First-principles data

With TASK, we obtain for a near-interface V_In in a pseudomorphic In0.5Ga0.5As/InP(001) heterostructure (8.1 Å deep in In0.5Ga0.5As, measured from interface 1, 4-fold coordinated by As) (remark: one site in one model; a metastable level in HSE06; the defect moves or rebonds away from this site; the same calculation in HSE06 missed its lab check) a (+3/+2) charge transition level above the VBM of In0.5Ga0.5As of 0.12 eV.
With HSE, we obtain for V_As near the interface of Al2O3 with cation-terminated In0.5Ga0.5As(001) (4.9 Å deep in In0.5Ga0.5As, from interface 1 at its cation-terminated top (001) face bordering Al2O3) (remark: one site in one model; a metastable level; this method missed its lab check) a (+3/+2) charge transition level above the VBM of In0.5Ga0.5As of 0.03 eV.